First-principles data

HfO2/SiO2 gate stack on Si(110), O vacancy (charge 0; 2.2 Å into the amorphous SiO2 from the SiO2/HfO2 interface nearest the channel's upper face; nearest its centre are Si at 1.3 Å, Hf at 1.9 Å and O at 2.6 Å) in a stack
functional: PBEsol on HSE06 geometries
remark: atoms' shifts narrowly missed their lab check; one small model of the interface
initial-state Si 2p binding energy shift due to the defect, for a single atom 1.3 Å from the defect centre: -0.57 eV
initial-state Hf 4f binding energy shift due to the defect, for a single atom 1.9 Å from the defect centre: 0.60 eV
initial-state ΔBE(O 1s) due to the defect (avg. of 3 atoms, 2.6 Å from defect center): -0.35 eV
initial-state ΔBE(O 1s) due to the defect (avg. of 2 atoms, 3.0 Å from defect center): 0.11 eV
initial-state O 1s binding energy shift due to the defect, for a single atom 3.1 Å from the defect centre: 0.09 eV
initial-state O 1s binding energy shift due to the defect, for a single atom 3.3 Å from the defect centre: 0.08 eV

SiO2 on the {0001} faces of 4H-SiC, C vacancy (charge +2; 3.8 Å into the 4H-SiC from the interface at the Si face (0001) of 4H-SiC; nearest its centre are Si at 2.0 Å, Si at 2.0 Å and Si at 2.0 Å) in a stack
functional: PBEsol on HSE06 geometries
remark: atoms' shifts narrowly missed their lab check; one small model of the interface
initial-state ΔBE(Si 2p) due to the defect (avg. of 2 atoms, lower ΔBE of 2 site types 2.0 Å from defect center): 1.36 eV
initial-state Si 2p core-electron binding energy shift (ΔCEBE) induced by the defect on one atom lying 2.0 Å from its centre, the higher in value of 2 classes at that radius: 1.41 eV
initial-state Si 2p binding energy shift due to the defect, for a single atom 2.2 Å from the defect centre: 1.32 eV
initial-state ΔBE(C 1s) due to the defect (avg. of 2 atoms, 3.0 Å from defect center): 1.03 eV
initial-state ΔBE(C 1s) due to the defect (avg. of 5 atoms, lower ΔBE of 2 site types 3.1 Å from defect center): 1.02 eV
defect-induced initial-state C 1s binding-energy shift averaged over 3 atoms 3.1 Å from the defect center (higher-valued of 2 site types at that distance): 1.04 eV